Simulation summary

When ordered Ta$_{0.5}$Nb$_{0.5}$Zn$_3$ (space group No. 123) is calculated with DFT-PBEsol, the density of states N(E) averaged over approximately E$_F$ ± 0.2 eV is 0.334 states/eV per atom, the Hill-averaged shear modulus G$_H$ is 83.66 GPa, the E$_{VRH}$ is 210.4 GPa, the elastic stiffness c11 is 223.9 GPa, the elastic stiffness c12 is 104.9 GPa and the elastic stiffness c13 is 104.1 GPa.
When Ca$_4$Hf$_3$O$_{10}$ (space group No. 139) is calculated with SCAN0, the computed energy band gap is 6.26 eV.